First-principles data

Crystal  Case  Theory  Remark  Partial charge of the reacting W atom at the transition state from Bader analysis [e]  Partial charge of the reacting S atom at the transition state from Bader analysis [e]  Partial charge of the reacting Hf atom at the transition state from Bader analysis [e]  Partial charge of the reacting O atom at the transition state from Bader analysis [e]
bare W(110)  reaction [S]* + Hf(OiPr)4 → OiPr* + [S]Hf(OiPr)3* (Hf(OiPr)4 = tetraisopropoxohafnium) at a full inhibitor layer of butanethiol (bound by BuSH → C4H9* + S* + ½ H2; 2.7 per nm²), 1.48 nm² cell  r2SCAN+rVV10  an unconfirmed saddle  0.16  -0.90  2.63  -1.23